Task: estimate the r²SCAN result for As on the Ta site in perovskite KTO (1 in 8).
Answer: length of lattice vector a 3.965 Å, ⟨d⟩ from the doped site to its 6 NNs 1.908 Å and relative change in volume per atom -2.267 %

Q: What does r²SCAN give for CrRh2Pt in P4/mmm, No. 123?
A: The length of lattice vector a is 3.818 Å and the unit-cell edge length c is 3.818 Å.